Q: What does r²SCAN+rVV10 give for tetragonal CuAlSe$_{2}$ in P4$_{2}$/m, no. 84?
A: The in-plane (ab) electron effective mass is 0.85 m₀ and the effective mass of electrons along the crystallographic c axis is 0.56 m₀.

Q: What does r²SCAN+rVV10 give for ZrBr2 in P-1?
A: The effective mass of electrons at an angle of 7° to the crystallographic b axis is 2.5 m₀, the effective electron mass at 11° to the ab-plane normal is 6.9 m₀ and the electron effective mass at 16° from the a axis is 20 m₀.

Q: What does r²SCAN give for triclinic K$_{2}$Zn(NH$_{2}$)$_{4}$ in P$\bar{1}$, no. 2?
A: The effective mass of electrons at an angle of 17° to the crystallographic b axis is 0.43 m₀, the electron effective mass m$_{e}$* at 16° to [1$\bar{1}$1] is 0.44 m₀ and the electron effective mass m$_{e}$* at 19° to [10$\bar{1}$] is 0.50 m₀.

Task: estimate the r²SCAN+rVV10 result for monoclinic C$_{3}$H$_{5}$N$_{5}$O in P2$_{1}$/c, no. 14.
Answer: electron mass parallel to the b-axis 0.88 m₀, electron effective mass at 15° from the c axis 1.9 m₀ and effective electron mass at 15° to the a* axis 5.0 m₀

Task: estimate the r²SCAN result for tetragonal Ce$_{2}$ThO$_{6}$ in I4/mmm, no. 139.
Answer: in-plane (ab) electron effective mass 12 m₀

Task: estimate the r²SCAN result for tetragonal CdTh$_{2}$N$_{2}$Se$_{2}$ in P4$_{2}$/nmc, no. 137.
Answer: in-plane (ab) electron effective mass 0.24 m₀ and effective mass of electrons along the crystallographic c axis 0.50 m₀

Task: estimate the r²SCAN+rVV10 result for monoclinic InNF in C2/m, no. 12.
Answer: electron effective mass along a 0.40 m₀, electron mass parallel to the b-axis 0.45 m₀ and electron effective mass perpendicular to the ab plane 3.6 m₀

Task: estimate the r²SCAN+rVV10 result for rhombohedral PbSnCl$_{6}$ in R$\bar{3}$, no. 148.
Answer: in-plane (ab) electron effective mass 1.8 m₀ and effective mass of electrons along the crystallographic c axis 1.4 m₀

Task: estimate the r²SCAN result for orthorhombic YWN$_{3}$ in Pmc2$_{1}$, no. 26.
Answer: electron mass parallel to the b-axis 0.45 m₀, effective mass of electrons along the crystallographic c axis 0.75 m₀ and electron effective mass along a 2.5 m₀

Q: What does r²SCAN+rVV10 give for triclinic C$_{20}$H$_{20}$Br$_{4}$O$_{8}$ in P$\bar{1}$, no. 2?
A: The electron effective mass m$_{e}$* at 15° to [1$\bar{1}$0] is 1.5 m₀ and the electron effective mass m$_{e}$* at 9° to [110] is 8.8 m₀.

Q: What does r²SCAN+rVV10 give for monoclinic Na$_{3}$DyBi$_{2}$Se$_{6}$ in C2/m, no. 12?
A: The electron mass parallel to the b-axis is 0.33 m₀, the electron effective mass along a is 0.34 m₀ and the electron effective mass perpendicular to the ab plane is 9.1 m₀.

Q: What does r²SCAN give for rhombohedral AuAlS$_{2}$ in R$\bar{3}$m, no. 166?
A: The in-plane (ab) electron effective mass is 0.28 m₀ and the effective mass of electrons along the crystallographic c axis is 0.46 m₀.

Task: estimate the r²SCAN+U+rVV10 result for monoclinic CsKFe$_{2}$Cl$_{8}$ in C2/m, no. 12.
Answer: m$_{e}$* (⊥ bc) 33 m₀

Q: What does r²SCAN+U give for LiInWF6 in C2/c?
A: The electron effective mass m$_{e}$* at 14° to [101] is 4.2 m₀ and the electron mass parallel to the b-axis is 37 m₀.

Q: What does r²SCAN give for trigonal CaMnSe$_{2}$ in P$\bar{3}$m1, no. 164?
A: The in-plane (ab) electron effective mass is 0.53 m₀ and the effective mass of electrons along the crystallographic c axis is 1.3 m₀.

Q: What does r²SCAN+rVV10 give for monoclinic CaNTe in P2$_{1}$/c, no. 14?
A: The electron effective mass at 3° from the c axis is 0.96 m₀, the electron mass parallel to the b-axis is 1.3 m₀ and the effective electron mass at 3° to the a* axis is 5.9 m₀.

Task: estimate the r²SCAN result for monoclinic K$_{2}$Be$_{2}$O$_{3}$ in P2$_{1}$/c, no. 14.
Answer: electron mass parallel to the b-axis 0.48 m₀, electron effective mass at 3° from the a axis 0.49 m₀ and effective electron mass at 3° to the ab-plane normal 0.55 m₀

Q: What does r²SCAN give for tetragonal Ba$_{4}$HfTi$_{3}$O$_{12}$ in I4mm, no. 107?
A: The in-plane (ab) electron effective mass is 0.52 m₀ and the effective mass of electrons along the crystallographic c axis is 8.5 m₀.

Q: What does r²SCAN give for trigonal PbB$_{2}$O$_{3}$F$_{2}$ in P31m, no. 157?
A: The in-plane (ab) electron effective mass is 1.2 m₀ and the effective mass of electrons along the crystallographic c axis is 0.93 m₀.

Q: What does r²SCAN give for rhombohedral Sr$_{7}$Sn(BO$_{3}$)$_{6}$ in R$\bar{3}$, no. 148?
A: The in-plane (ab) electron effective mass is 0.68 m₀ and the effective mass of electrons along the crystallographic c axis is 0.66 m₀.

Task: estimate the r²SCAN+rVV10 result for triclinic C$_{14}$H$_{13}$NO$_{2}$ in P$\bar{1}$, no. 2.
Answer: electron effective mass along a 1.5 m₀, m$_{e}$* at 17° from the (010) plane normal 18 m₀ and electron effective mass at 18° from the c axis 44 m₀

Q: What does r²SCAN give for monoclinic SrHfS$_{3}$ in C2/m, no. 12?
A: The electron mass parallel to the b-axis is 0.35 m₀, the effective electron mass at 2° to the ab-plane normal is 1.2 m₀ and the electron effective mass at 2° from the a axis is 6.4 m₀.

Q: What does r²SCAN+U+rVV10 give for hexagonal Ti$_{2}$I$_{3}$Br$_{3}$ in P$\bar{6}$2m, no. 189?
A: The in-plane (ab) electron effective mass is 11 m₀ and the effective mass of electrons along the crystallographic c axis is 2.8 m₀.

Q: What does r²SCAN+rVV10 give for monoclinic CsSbBr$_{6}$ in C2/m, no. 12?
A: The effective electron mass at 19° to the ab-plane normal is 0.33 m₀, the electron mass parallel to the b-axis is 0.67 m₀ and the electron effective mass at 19° from the a axis is 0.74 m₀.